Calculated properties

Task: estimate the PBEsol on rescaled r²SCAN geometries result for a freestanding 0.44-nm-thick (100)-oriented thin film of TaN (tantalum nitride) in Fm-3m, no. 225 (2-monolayer film, J ∥ [001], 300 K) (remark: not checked against measurements).
Answer: G_ball/W (ΔE_F = -0.2 eV) 8.16 G₀/nm, G_ball/W (ΔE_F = -0.1 eV) 8.53 G₀/nm, G_ball/W (ΔE_F = +0.1 eV) 9.21 G₀/nm and G_ball/W (ΔE_F = +0.2 eV) 9.44 G₀/nm